hexagonal CaAuAs (P-6m2, #187) (uniaxial [1-100] strain of +1.5%) was studied in optB88-vdW, where its mean atomic volume equals 23 A^3/atom.